DFT results

With r²SCAN shifted to the HSE06 gap, we obtain for RbCuPdF5 [Pnma] an index of refraction along a at a wavelength of 589 nm of 1.63, an index of refraction along b at a wavelength of 589 nm of 1.75 and a real part of the refractive index for E ∥ c at 589 nm of 1.74.
Calculations on Ba2NdWO6 [C2/m] with r²SCAN+U shifted to the HSE06 gap yield a principal refractive index at 589 nm (axis close to the bc-plane normal) of 2.24, an index of refraction at 589 nm along a principal axis tilted 41° from b of 2.36 and a refractive index at 589 nm at 42° to the c axis of 2.37.